Calculated properties

α-quartz silicon(IV) oxide (P3_221, #154), O_i–Hf_Si center, charge -2, atom: Si with 5 O at 1.68 to 1.75 Å, 1.4 Å from the defect | r²SCAN | ground-state Bader charge of Si: 3.23 e | defect-induced change in the Bader charge on silicon: 0.00 e
clean Si(100)-p(2×2) with buckled dimers, surface Si atom (bonded to 3 Si, and to Br of the adsorbate; 0.3 Å below the adsorbate-free surface's top heavy atom; one of 2 alike) beside reacted Br2 (split into 2 × Br (on Si)), coverage = 0.85/nm2 | r²SCAN on r²SCAN+rVV10 geometries (remark: other products may be lower) | Bader charge on Si in the ground state: 0.49 e | Bader atomic charge q(Si) in the core-hole final state, hole charge counted: -0.70 e | range (max − min) of Si 2p3/2 shifts over like atoms in the initial-state approximation: 0.27 eV
beta-trisilicon tetranitride, Ge_Si–C_N center, q = -1, 3-fold coordinated N site, host N–Si bond lengths 1.73–1.74 Å | r²SCAN | Si Bader charge (one atom, 2.2 Å from the defect center): 3.05 e | Si Bader charge (one atom, 2.3 Å from the defect center): 3.06 e | N Bader charge averaged over 2 atoms located 2.3 Å from the center of the defect: -2.14 e | N Bader charge (one atom, 2.4 Å from the defect center): -2.13 e | N Bader charge averaged over 3 atoms located 3.0 Å from the center of the defect: -2.34 e | Si Bader charge (one atom, 3.2 Å from the defect center): 3.11 e